First-principles data

With PBEsol+DMFT, we obtain for VIr₂Zn (space group #123) a largest lasting moment of a d shell in the paramagnet of 0.276 μB, a largest instantaneous moment of a d shell of 1.814 μB and a mass enhancement of the quasiparticles of 1.192.
With PBEsol+DMFT, we obtain for NbSe₃S₈ (space group #5) a largest lasting moment of a d shell in the paramagnet of 0.441 μB, a largest instantaneous moment of a d shell of 1.733 μB and a mass enhancement of the quasiparticles of 1.238.
Calculations on WMo₂Pt (space group #131) with PBEsol+DMFT yield a largest lasting moment of a d shell in the paramagnet of 0.133 μB, a largest instantaneous moment of a d shell of 1.772 μB and a mass enhancement of the quasiparticles of 1.079.
Calculations on HfTiZnIn (space group #99) (+2.4% equibiaxial strain in (001)) with PBEsol+DMFT yield a largest lasting moment of a d shell in the paramagnet of 0.501 μB, a largest instantaneous moment of a d shell of 1.755 μB and a mass enhancement of the quasiparticles of 1.293.
With PBEsol+DMFT, we obtain for VRh (space group #65) a largest lasting moment of a d shell in the paramagnet of 0.376 μB, a largest instantaneous moment of a d shell of 1.895 μB and a mass enhancement of the quasiparticles of 1.396.
Calculations on 2H-MoTe2 (space group P63/mmc) (-3% biaxial strain in the (0001) plane) with PBEsol+DMFT yield a largest lasting moment of a d shell in the paramagnet of 0.050 μB and a largest instantaneous moment of a d shell of 1.772 μB.
With PBEsol+DMFT, we obtain for CuCrSe₂ (copper chromium diselenide) (space group #160) (15 GPa) a largest lasting moment of a d shell in the paramagnet of 3.039 μB and a largest instantaneous moment of a d shell of 3.297 μB.
Calculations on BaCo2F6 (space group P-31m) (+2.4% uniaxial strain along [11-20], other dimensions held) with PBEsol+DMFT yield a largest lasting moment of a d shell in the paramagnet of 2.935 μB and a largest instantaneous moment of a d shell of 2.946 μB.
With PBEsol+DMFT, we obtain for WIr₂Ni (space group #123) a largest lasting moment of a d shell in the paramagnet of 0.112 μB, a largest instantaneous moment of a d shell of 1.051 μB and a mass enhancement of the quasiparticles of 1.131.
With PBEsol+DMFT, we obtain for NbAl (space group #63) a largest lasting moment of a d shell in the paramagnet of 0.056 μB, a largest instantaneous moment of a d shell of 1.747 μB and a mass enhancement of the quasiparticles of 1.115.
Calculations on RhPtCu4 (space group P4/mmm) with PBEsol+DMFT yield a largest lasting moment of a d shell in the paramagnet of 0.215 μB, a largest instantaneous moment of a d shell of 1.180 μB and a mass enhancement of the quasiparticles of 1.178.
With PBEsol+DMFT, we obtain for Y₂Co₂In (space group #71) a largest lasting moment of a d shell in the paramagnet of 0.319 μB, a largest instantaneous moment of a d shell of 1.486 μB and a mass enhancement of the quasiparticles of 1.432.
Calculations on A15 V₃Ge (space group #223) (applied [001]–[110] shear of +1.2%) with PBEsol+DMFT yield a largest lasting moment of a d shell in the paramagnet of 0.312 μB, a largest instantaneous moment of a d shell of 1.889 μB and a mass enhancement of the quasiparticles of 1.324.
Calculations on VCr₃Ru₄ (space group #229) with PBEsol+DMFT yield a largest lasting moment of a d shell in the paramagnet of 1.706 μB, a largest instantaneous moment of a d shell of 2.585 μB and a mass enhancement of the quasiparticles of 2.432.
With PBEsol+DMFT, we obtain for C40 chromium disilicide (space group #180) (-1% equibiaxial strain in (0001)) a largest lasting moment of a d shell in the paramagnet of 0.089 μB and a largest instantaneous moment of a d shell of 1.801 μB.
Calculations on TiPtSSe₃ (space group #6) ((100) in-plane biaxial strain of +1.5%, no out-of-plane cell relaxation) with PBEsol+DMFT yield a largest lasting moment of a d shell in the paramagnet of 0.051 μB and a largest instantaneous moment of a d shell of 1.473 μB.